Simulation summary

Formula, Theory, ΔZPE at the permeation transition state relative to the gas phase [eV]
one HF molecule on free-standing monolayer h-BN with a four-atom hole (one N and its three neighbours) whose 6 rim atoms each carry one H, r²SCAN+rVV10, 0.069